[PET-OMat-S (machine-learned potential)] orthorhombic GeWO5 [Amm2, orthorhombic]: VRH shear modulus G = 77.13 GPa, Young's modulus (Voigt–Reuss–Hill average) = 200.4 GPa
[PET-OMat-S (machine-learned potential)] orthorhombic ZrNb3Si2Ge2 [Pmm2, orthorhombic] (remark: doubtful: it relaxed to a cell whose proportions differ from the given one's by over 8%): VRH shear modulus G = 48.49 GPa, Young's modulus (Voigt–Reuss–Hill average) = 130.5 GPa
[PET-OMAD-S (machine-learned potential)] orthorhombic HfZrN [Pmn2_1, orthorhombic]: VRH shear modulus G = 98.28 GPa, Young's modulus (Voigt–Reuss–Hill average) = 246.8 GPa
[MACE-MPA-0 (machine-learned potential)] orthorhombic CaFe2Te4 [Imma, orthorhombic] (remark: doubtful: it relaxed to a cell whose proportions differ from the given one's by over 8%): VRH shear modulus G = 8.99 GPa, Young's modulus (Voigt–Reuss–Hill average) = 25.03 GPa, VRH Poisson's ratio = 0.392, longitudinal acoustic velocity (polycrystalline average) = 3.027 km/s, speed of sound (shear waves, polycrystal) = 1.277 km/s, Debye temperature ΘD from the average sound velocity = 140.7 K
[MACE-MPA-0 (machine-learned potential)] monoclinic TaNbS5 [Cm, monoclinic]: VRH shear modulus G = 14.15 GPa, Young's modulus (Voigt–Reuss–Hill average) = 38.08 GPa
[SevenNet-l3i5 (machine-learned potential)] PtMn3 [Pm-3m]: VRH shear modulus G = 82.70 GPa, Young's modulus (Voigt–Reuss–Hill average) = 224.5 GPa, C11 = 320.4 GPa, C12 = 233.4 GPa, C44 = 127.0 GPa, VRH Poisson's ratio = 0.357
[PBE+D3(BJ)] tetragonal HfSiSe [P4/nmm, tetragonal]: VRH shear modulus G = 84.35 GPa, Young's modulus (Voigt–Reuss–Hill average) = 205.4 GPa, C11 = 238.5 GPa, C12 = 76.64 GPa, C13 = 85.38 GPa, C33 = 146.0 GPa
[PET-OMAD-S (machine-learned potential)] rhombohedral GaBP2 [R3m, rhombohedral]: VRH shear modulus G = 65.10 GPa, Young's modulus (Voigt–Reuss–Hill average) = 162.7 GPa, C11 = 189.7 GPa, C12 = 60.54 GPa, C13 = 56.98 GPa, C33 = 254.4 GPa